DFT results

* K5PS4Cl2 (#38): TPSS calculated Eg^dir 3.091 eV
* ordered Si0.5Sn0.5 (#51), -0.8% biaxial strain in the (001) plane: DFT (PBEsol) (remark: without LO-TO splitting) highest-frequency Γ mode without LO–TO splitting 418 cm^-1
* AgLi2N (#123): MS2 (remark: doubtful: it includes the strain energy of another functional's geometry) ΔHf -0.1 eV per atom
* Hf2ZrSiO8 (#119): DFT (r2SCAN) CBM effective mass 0.62 m_0